First-principles data

With HSE06, we obtain for Ti5Zn2Ga5 intermetallic (space group C2/m) an enthalpy of formation of -0.39 eV/atom.
Calculations on V4CrMn3 intermetallic (space group P4/mmm) with PBEsol yield an enthalpy of formation of -0.27 eV/atom.
With PET-MAD-S 1.6 (machine-learned potential), we obtain for CaYSe2F (space group P4/nmm) an enthalpy of formation of -2.78 eV/atom.
Calculations on Ge2ZnO2BrCl (space group P-1) with r2SCAN+rVV10 yield an enthalpy of formation of -1.23 eV/atom.
Calculations on Au2Ag intermetallic (space group Pnma) with WC (remark: doubtful: it includes the strain energy of another functional's geometry) yield an enthalpy of formation of -0.05 eV/atom.
Calculations on Cr3B2 (space group P4/mbm) with PBEsol yield an enthalpy of formation of -0.48 eV/atom.
With HSE06, we obtain for BaPdCuGa2 (space group P4/nmm) (remark: doubtful: it includes the strain energy of another functional's geometry) an enthalpy of formation of -0.50 eV/atom.
Calculations on scandium titanium tin nitride (ScTiSnN) (space group P63mc) with LDA (remark: doubtful: it includes the strain energy of another functional's geometry) yield an enthalpy of formation of -1.56 eV/atom.
Calculations on copper aluminum telluride (Cu3AlTe4) (space group I-42m) with BEEF-vdW yield an enthalpy of formation of -0.19 eV/atom.
Calculations on niobium molybdenum nitride (NbMoN) (space group P3m1) with HSE06 (remark: doubtful: it includes the strain energy of another functional's geometry) yield an enthalpy of formation of -0.49 eV/atom.
Calculations on Y4InSe3 (space group I4/mmm) with PET-MAD-S 1.6 (machine-learned potential) yield an enthalpy of formation of -1.67 eV/atom.
With r²SCAN, we obtain for Mg2SiGeO6 (space group C2/m) an enthalpy of formation of -2.56 eV/atom.
With MACE-MPA-0 (machine-learned potential), we obtain for ScNiPt3Au (space group R3m) an enthalpy of formation of -0.58 eV/atom.
Calculations on lanthanum tin lead oxide (La4Sn3PbO4) (space group I4mm) with SevenNet-0 (machine-learned potential) yield an enthalpy of formation of -2.21 eV/atom.
With r²SCAN, we obtain for ScTaAu8 intermetallic (space group P4/m) an enthalpy of formation of -0.31 eV/atom.
Calculations on La5PSb4 (space group I4/mmm) with r2SCAN+D4 yield an enthalpy of formation of -1.55 eV/atom.
Calculations on barium strontium tantalum nitride (Ba3Sr3Ta2N6) (space group Pm) with SG4 (remark: doubtful: it includes the strain energy of another functional's geometry) yield an enthalpy of formation of -0.82 eV/atom.
Calculations on Cu8Al intermetallic (space group I4/mmm) with HSE06 (remark: doubtful: it includes the strain energy of another functional's geometry) yield an enthalpy of formation of -0.08 eV/atom.
With r²SCAN, we obtain for NbMoCuAl3 (space group P63mc) an enthalpy of formation of -0.38 eV/atom.
Calculations on ZrSOI2 (space group P-1) with r2SCAN+D3(BJ) yield an enthalpy of formation of -1.55 eV/atom.
With r2SCAN+SOC, we obtain for barium copper arsenide (BaCuAs) (space group I41md) (remark: doubtful: it includes the strain energy of another functional's geometry) an enthalpy of formation of -0.86 eV/atom.
With PBEsol+D3, we obtain for cesium rubidium lithium bromide (CsRbLi2Br4) (space group Imm2) an enthalpy of formation of -1.99 eV/atom.
With MS-B86bl, we obtain for cesium silver selenide (CsAg3Se2) (space group C2/m) (remark: doubtful: it includes the strain energy of another functional's geometry) an enthalpy of formation of -0.40 eV/atom.
Calculations on Cu4In3Sn3BiSb (space group Pm) with MACE-MPA-0 (machine-learned potential) yield an enthalpy of formation of 0.03 eV/atom.